Simulation summary

## fcc Pd, (111)-oriented surface, t_film = 11.2 Å
PBE results
surface energy γ: 1.4 J/m^2
measured: Pd (fcc, Fm-3m): mean surface energy 2.1 J/m²

## LuTaS₂Se₂ (Pm, No. 6), nanosheet, 1 ML
PBE+D3(BJ) results
mean NN distance: 2.527 Å
geometric thickness (center to center of the outermost atoms): 3.078 Å
cell parameter a: 3.635 Å
b-axis lattice constant: 6.457 Å

## orthorhombic CsAgCl₂, (001)-oriented surface, t_film = 5.8 Å
HSE06@PBE results
EA: 2.3 eV

## PtSSe, neutral Pt antisite on the S site in a sheet, 36-atom supercell, referenced to the pure elements
PBEsol results
E_form: 2.3 eV

## NbS2Cl2 (C2/m), sheet, 1 layer
SevenNet-0+D3(BJ) (machine-learned potential) results
cleaving energy: 0.3 J/m^2

## Cd₂MgZnS₃Te (Pm, No. 6)
r2SCAN results
cell parameter a: 6.770 Å
b-axis lattice constant: 4.190 Å
c: 7.181 Å

## WMoS₂Se₂ (P3m1, No. 156), neutral S antisite on the W site, 24-atom supercell, referenced to the pure elements
PBE results
remark: doubtful: it includes the strain energy of another functional's geometry
E_form: 6.0 eV

## ScHf3Al12 (P4mm), Ga substituting for Al (site 7 of 8), 1 in 24
PBE results
energy of substitution: 0.0 eV

## TaNb5N6 (P-62m)
PBE results
remark: without LO-TO splitting
highest optical phonon frequency at Γ: 593 cm-1

## In₂GaAlSe₆ (Cm, No. 8), nanosheet, 1 ML
HSE06@PBE results
calculated minimum direct band gap: 1.921 eV

## SnPtSe₃S, nanosheet
PBEsol results
remark: doubtful
ionisation energy: 5.5 eV

## VReSe3S, sheet
PBE results
formation enthalpy: -0.6 eV/atom

## In₃Al₂P₃As₂ (R3m, No. 160)
PBEsol results
formation enthalpy: -0.3 eV/atom

## K₂NaAlAs₂ (Ibam, No. 72), (010)-oriented surface, t_film = 7.6 Å
PBE results
mean NN distance: 2.872 Å
z_max − z_min of the slab's atomic positions: 5.242 Å
minimum distance between any two atoms: 2.565 Å

## InGaAl₂O₆ (R3, No. 146), neutral In antisite on the Ga site, 40-atom supercell
r2SCAN+rVV10 results
calculated widest gap in the density of states around EF: 3.426 eV
calculated occupied-unoccupied gap: 3.426 eV

## zinc-blende AlAs (F-43m), (110) surface, 18.1 Å film
PBE results
ionisation energy: 5.2 eV
measured: AlAs (F-43m): ionisation energy 6 eV